DFT results

With r2SCAN+rVV10, we obtain for an unsupported 6-cation-layer ZrO2 (100) slab cleaved from the monoclinic P21/c phase (2 N substituted for 3 O, 1× per 28 Å² surface cell on each side) (remark: not checked against measurements; the k-mesh can miss a band edge) an ionization energy averaged over both surfaces of 5.62 eV, an electron affinity E_vac − E_C (avg. of both sides) of 2.60 eV and a calculated energy gap (counting any surface states) of 3.02 eV.